Computed values

FrKCl2 (R-3m) by DFT-PBEsol → GH 7.59 GPa, Young's modulus E in the Hill approximation 19.60 GPa, C11 23.95 GPa, C12 8.89 GPa, C13 12.76 GPa
Sr₃TaN₃ (Cmcm, No. 63) by DFT-PBEsol → GH 38.45 GPa, Young's modulus E in the Hill approximation 98.41 GPa, ν_VRH 0.280, vL (polycrystal) 4.622 km s⁻¹, S-wave velocity of the polycrystalline material 2.557 km s⁻¹
NiZnGe (P4/nmm, No. 129) by MACE-MPA-0 (machine-learned potential) → GH 27.46 GPa, Young's modulus E in the Hill approximation 74.87 GPa, C11 137.9 GPa, C12 40.64 GPa, C13 79.05 GPa, C33 176.4 GPa
NaCd₂AlS₄ (I-42m, No. 121) by MACE-MPA-0 (machine-learned potential) → GH 14.35 GPa, Young's modulus E in the Hill approximation 38.56 GPa, C11 68.18 GPa, C12 35.85 GPa, C13 38.24 GPa, C33 38.11 GPa
BaCa₂Si₆ (R-3, No. 148) by PET-OMAD-S (machine-learned potential) → GH 33.79 GPa, Young's modulus E in the Hill approximation 85.02 GPa, largest normal-mode wavenumber at the simulation cell's Brillouin-zone center 427.6 1/cm, ΔE_mix vs. P-3m1 BaSi₂ and P-3m1 CaSi₂ 8.895 meV atom⁻¹, ν_VRH 0.258, vL (polycrystal) 5.680 km s⁻¹
BaSr₂O₃ (Immm, No. 71) by MACE-MPA-0 (machine-learned potential) → GH 47.16 GPa, Young's modulus E in the Hill approximation 117.7 GPa, ν_VRH 0.248, vL (polycrystal) 5.172 km s⁻¹, S-wave velocity of the polycrystalline material 2.994 km s⁻¹, θD^el 371.0 K
Be₃Hg₂ZnS₆ (P3m1, No. 156) by PET-OMAD-S (machine-learned potential) → GH 35.18 GPa, Young's modulus E in the Hill approximation 91.00 GPa, C11 107.1 GPa, C12 48.06 GPa, C13 44.65 GPa, C33 188.8 GPa
KAlPH (P6₃mc, No. 186) by PET-OMat-S (machine-learned potential) → GH 26.01 GPa, Young's modulus E in the Hill approximation 63.71 GPa, C11 93.33 GPa, C12 29.87 GPa, C13 18.05 GPa, C33 49.48 GPa
HfSe2Br2 (C2/m) by rVV10 → GH 14.48 GPa, Young's modulus E in the Hill approximation 36.76 GPa, largest normal-mode wavenumber at the simulation cell's Brillouin-zone center 288.7 1/cm, ν_VRH 0.269
Ta₂W₂Mo (C2/m, No. 12) by EAM (force field) → GH 109.1 GPa, Young's modulus E in the Hill approximation 285.5 GPa, ν_VRH 0.308, vL (polycrystal) 4.877 km s⁻¹, S-wave velocity of the polycrystalline material 2.568 km s⁻¹, θD^el 335.3 K
IrBiP (P21/c) by DFT-PBEsol → GH 82.99 GPa, Young's modulus E in the Hill approximation 208.9 GPa, largest normal-mode wavenumber at the simulation cell's Brillouin-zone center 461.4 1/cm, ν_VRH 0.259, vL (polycrystal) 4.569 km s⁻¹, S-wave velocity of the polycrystalline material 2.606 km s⁻¹
Cu₂InAlSe₂S₂ (P1, No. 1) by PET-MAD-S 1.6 (machine-learned potential) → GH 26.02 GPa, Young's modulus E in the Hill approximation 69.15 GPa, largest normal-mode wavenumber at the simulation cell's Brillouin-zone center 410.5 1/cm, ΔE_mix vs. I-4 Cu₂InAlS₄ and I-4 Cu₂InAlSe₄ 3.247 meV atom⁻¹, ν_VRH 0.329, vL (polycrystal) 4.620 km s⁻¹